Simulation summary

Calculations on AsB2Ga4N4P (space group Cm, No. 8) with HSE06 yield a theoretical band gap of 1.84 eV.
Calculations on Pt8Sb (space group C2/m, No. 12) with HSE06 yield a theoretical band gap of 0.00 eV.
Calculations on In substituting for Te in KTeOF3 (space group P21) (25% In) with sX-LDA (remark: doubtful) yield a theoretical widest gap in the density of states around EF of 4.301 eV.
With PBEsol, we obtain for Al2GeSe (space group I-42d, No. 122) a harmonic mean of the directional hole effective masses of 0.521 mₑ, a G_VRH of 30.44 GPa, an isotropic Young's modulus in the Voigt–Reuss–Hill (VRH) scheme of 78.19 GPa, an elastic stiffness coefficient c11 of 85.64 GPa and an elastic stiffness coefficient c12 of 49.09 GPa.
Calculations on the (001) surface plane of IrNb4Ru5 (space group P-1, No. 2) (12.2-Å-thick slab) with LDA yield a density of states within about 0.2 eV of the Fermi energy of 0.885 states/eV per atom.
With HSE06, we obtain for a neutral Y interstitial in Y4Ag (space group I4/m) (25-atom cell, Ag-rich) (remark: doubtful: it includes the strain energy of another functional's geometry) an E_form of 2.54 eV.
With PBEsol, we obtain for Nb4Ru5Co (space group C2/m) a volume of 14.8 Å3/atom.
With PET-MAD-S 1.6 (machine-learned potential), we obtain for Cs2H6IrK (space group Fm-3m, No. 225) a lowest ω_opt(Γ) (< 0 if imaginary) of 77.67 cm^-1.
Calculations on Al3As2Ga2N3 (space group C2, No. 5) with HSE06 yield a mass density of 4.653 g/cc, a mean nearest-neighbour distance of 2.025 angstrom, an a-axis length of 10.86 angstrom, a unit cell dimension b of 4.919 angstrom, a cell length c of 7.681 angstrom and a β angle of the conventional unit cell of 134.2 °.
With MACE-MPA-0 (machine-learned potential), we obtain for Fe4Ge3Si (space group R3, No. 146) a FeSi–FeGe mixing energy (P213 endmembers as reference) of 16.04 meV per atom.
With LDA, we obtain for 1T-PdS2 a density of states within about 0.4 eV of the Fermi energy of 0.336 states/eV per atom.
With MS1, we obtain for Cd2HgMg2SeTe4 (space group Cm, No. 8) an electron effective mass m* of 0.12 mₑ.